| Crystal | System | Method | Remark | Height of the crossing point above the initial-state minimum in the configuration coordinate diagram, electron capture at q = +2 [eV] | ΔEb for e⁻ capture (Marcus), initial charge state +2 [eV] |
|---|---|---|---|---|---|
| monoclinic hafnium(IV) oxide | pair made of a nitrogen interstitial and a hydrogen interstitial, spin-polarized, total moment 0 μB at charge state +2 and 1 μB at charge state +1, not the lowest-energy structure but a metastable one at charge state +1 | HISS | one charge is never the lowest (negative U); from an extrapolated curve; such barriers missed their lab check, and real ones can be far lower | 0.01 | 0.02 |